Computed values

Formula  Space group  System  Method  Remark  Result  measured
TaON  P21/m  -  r²SCAN  -  formation energy from the elements -2.09 eV/atom  -
H<sub>2</sub>BAsO<sub>5</sub>  P1, triclinic  -  r²SCAN+rVV10  -  calculated density 2.96 g cm⁻³; atomization energy per atom 4.69 eV/atom  -
Rb<sub>2</sub>Ba<sub>2</sub>As  R-3m, rhombohedral  -  optB86b-vdW  -  mean atomic volume 61.7 Å³ per atom  -
MnTiCl5  I41/a  -  r²SCAN+U  the magnetic order is undecided  magnetic moment per atom 0.57 μB/atom  -
ZrTaTc<sub>2</sub>  Fm-3m, cubic  -  r²SCAN  -  calculated density 11.66 g cm⁻³; E<sub>compound</sub> − E<sub>competing</sub> phases 6 meV per atom; atomization energy per atom 7.01 eV/atom; electronic density of states at the Fermi level N(E<sub>F</sub>) 0.75 per eV per atom  -
VNi  P4/mmm, tetragonal  -  GGA-PBE  -  mean atomic volume 11.9 Å³ per atom  -
cubic perovskite caesium calcium fluoride  -  -  HSE  -  calculated minimum vertical gap between the valence and conduction bands 9.24 eV  -
CdSb  Pbca  -  HSE  -  calculated minimum vertical gap between the valence and conduction bands 0.81 eV  -
TlFeCl<sub>6</sub>  R-3, rhombohedral  -  r²SCAN+U+rVV10  -  magnetic moment per atom 0.00 μB/atom  -
Rb<sub>2</sub>SnTa<sub>2</sub>O<sub>7</sub>  Fmm2, orthorhombic  -  r²SCAN  -  calculated band gap 2.57 eV  -
LiCl  P63mc  -  DD-r²SCANH  -  calculated band gap 9.61 eV  LiCl (NaCl structure, Fm-3m): band gap 9.5 eV (approximate value)
AcPtSi  I41md  -  r²SCAN  -  magnetic moment per atom 0.00 μB/atom  -
IrBi4TeI  C2/m, no. 12  -  r²SCAN+D4  -  formation energy from the elements -0.16 eV/atom  -
Sr<sub>2</sub>CuO<sub>2</sub>F<sub>2</sub>  I4/mmm, tetragonal  double counting: following, kelvin: 600  PBEsol+DMFT at 600 K, paramagnetic  -  DMFT bandgap E<sub>g</sub> in the PM phase 0.0 eV; DMFT quasiparticle mass enhancement m*/m<sub>b</sub> 1.8; Sommerfeld parameter γ per f.u. in dynamical mean-field theory (DMFT) 3.4 mJ/(mol K²); largest long-lived local moment along one axis in paramagnetic DMFT 0.2 Bohr magnetons; maximum DMFT instantaneous local moment √⟨m_z²⟩ 0.77 Bohr magnetons  -
CaMnO2Cl  C2/m  -  r²SCAN+U  -  mean atomic volume 16.2 Å³ per atom  -
Al4SiC4  P63mc  -  diffusion Monte Carlo on cohesion (with LDA's fixed nodes)  -  atomisation energy per atom calculated with diffusion QMC 5.70 eV/atom  -
K<sub>2</sub>Ni<sub>4</sub>P<sub>3</sub>  Amm2, orthorhombic  -  r²SCAN+rVV10  -  formation energy from the elements -0.40 eV/atom  -
Zr<sub>2</sub>As  I4/mcm, tetragonal  -  r²SCAN  -  calculated density 7.18 g cm⁻³; E<sub>compound</sub> − E<sub>competing</sub> phases 62 meV per atom; atomization energy per atom 5.74 eV/atom; electronic density of states at the Fermi level N(E<sub>F</sub>) 0.52 per eV per atom  -
Rb2Te2  I4/mmm  -  r²SCAN+rVV10  -  calculated band gap 0.26 eV  -
LiFe<sub>4</sub>CrO<sub>8</sub>  C2/m, monoclinic  element: Cr  PBEsol+U+V (U and V by linear response)  -  highest PBEsol+U+V on-site magnetic moment 3.89 Bohr magnetons  -
MnFeCo2  Fm-3m  -  GGA-PBE  -  mean atomic volume 11.7 Å³ per atom  -
Rb2Cd5In3O10  Pm  -  r²SCAN  -  formation energy from the elements -1.45 eV/atom  -
Ni9Bi  I4/mmm  -  r²SCAN  -  mean atomic volume 12.8 Å³ per atom  -
SrHgTe<sub>2</sub>  R3m, rhombohedral  -  r²SCAN+rVV10  -  calculated density 6.09 g cm⁻³; atomization energy per atom 2.87 eV/atom  -